Task: estimate the HSE result for AlSbO₄ in I4₁md.
Answer: high-frequency relative permittivity 3.57, n 1.89, refractive index anisotropy (Δn) 0.062, sub-gap reflectivity R 0.095 and optical polarizability 6.75 Å³ per formula unit